First-principles data

[rev-vdW-DF2 with HSE06 band edges] alpha-SnO (P4/nmm), Si at the Sn position, each chemical potential set to the energy per atom of the pure element (remark: an unsure finite-size correction; not checked against measurements): defect formation energy with E_F halfway between the VBM and CBM = 0.03 eV, ground-state defect charge for E_F − E_V = E_g/2 = 0.00 e
[transition-state theory on HSE06-D3(BJ)//r2SCAN+rVV10] amorphous HfO₂ surface with an OH density of 6.7 nm⁻², reaction O-H* + HfI4 → O-HfI3* + HI at a full inhibitor layer of acetylacetone (enol) (bound by Hacac + OH* → C5H7O2* + H2O; 3.3 per nm²), less one molecule per cell,, 1.19 nm² supercell, gas pressure 10 Pa (remark: not checked against measurements; one patch of a glass that a learned potential made; the separated products may be too high; with estimated vibrations): Arrhenius activation energy for desorption of the gaseous product at 250 °C = 0.48 eV, decadic logarithm of the rate constant for release of the gaseous product from the surface in s⁻¹ at 250 °C = 10.9
[r2SCAN with half a core hole] amorphous phase of In-Ga-Zn-O with 4:2:3 cation stoichiometry, O atom (of a hydroxyl; neighbours In at 2.08 Å (which has 6 O), In at 2.20 Å (5 O); H at 0.971 Å; 0.97 Å from the defect) at interstitial H (charge +1; as a hydroxyl; nearest metals Ga at 2.4 Å, Zn at 2.5 Å, In at 2.5 Å, Zn at 2.7 Å and In at 2.7 Å) (remark: such values missed their lab check; a learned potential made the glass): oxygen K-edge absorption threshold shift ΔE relative to the same atom in the absence of the defect = 2.14 eV, O K-edge absorption centroid shift relative to the same atom without the defect = 1.38 eV
[DFT-HSE06] corundum (Al₂O₃), O-O pair (Oᵢ–Oᵢ), charge +2, spin 1, about C1 symmetry, nucleus: Al with 6 O at 1.83 to 2.00 Å, 1.86 Å from the atom with the most spin (remark: the isotropic part lacks core polarization): ²⁷Al isotropic hyperfine coupling constant = -9.74 MHz, ²⁷Al anisotropic hyperfine constant b (A∥ = a + 2b) = 0.66 MHz
[rev-vdW-DF2] CH₃O* → HCHO* + H* on Ru(10-15): length of the breaking C-H bond in the transition state = 1.50 Å, magnitude of the imaginary frequency at the transition state in the rigid-slab approximation = 845 cm-1, net Bader charge of the adsorbate at the transition state = -0.48 e, zero-point energy contribution to the forward activation barrier = -0.19 eV
[HSE06-D3(BJ)//r2SCAN+rVV10] H-terminated Si(001)-(2×1), neutral Bi atom on Si's site, simulation box cross-sectional area: 2.36 nm2 (remark: its k-points omit Γ, so the gap may be too wide; the dopant has lost some of that site's bonds): theoretical gap of the thin slab with its surface states (with Bi in the top atomic layer) = 1.45 eV, highest occupied level of the slab (with Bi in the top atomic layer, relative to vacuum) = -5.18 eV, lowest unoccupied level of the slab (with Bi in the top atomic layer, relative to vacuum) = -3.74 eV
[r2SCAN+SOC + Boltzmann transport with a constant relaxation time] orthorhombic NbNiGe (Pnma), r²SCAN meta-GGA geometry, axes labelled c, a, b from longest to shortest (remark: the same calculation in r2SCAN missed its lab check on Hall coefficients for a constant mean free path; so anisotropic that a polycrystal's value can lie far from the mean): low-field Hall coefficient R_0 for H ∥ a at T = 295 K = -1.86 ×10⁻¹⁰ m³/C, weak-field ordinary Hall coefficient at 295 K with the magnetic field along the b axis = 0.673 ×10⁻¹⁰ m³/C, normal Hall coefficient at 295 K in a weak magnetic field parallel to c (negative for n-type conduction) = -4.06 ×10⁻¹⁰ m³/C, direction-averaged ordinary low-field Hall coefficient R_H at 295 K (negative for electrons) = -1.75 ×10⁻¹⁰ m³/C
[DD-r2SCAN] zinc blende SiGe, S at the Si position, ordered-alloy cell, N↑ − N↓ equivalent to 0 μB with defect charge +2 and 1 μB with defect charge +1 (remark: such values missed their lab check): Franck–Condon energy E_FC in final charge state +2, from the ground-state geometry of initial charge state +1 = 0.03 eV, Huang–Rhys factor for lattice relaxation after the charge-state change +1 → +2, evaluated in charge state +2 = 1.2, effective phonon energy ħΩ in charge state +2, along the +2/+1 configuration coordinate = 27 meV, Franck–Condon energy E_FC in final charge state +1, from the ground-state geometry of initial charge state +2 = 0.03 eV, Huang–Rhys factor for lattice relaxation after the charge-state change +2 → +1, evaluated in charge state +1 = 1.2, effective phonon energy ħΩ in charge state +1, along the +2/+1 configuration coordinate = 27 meV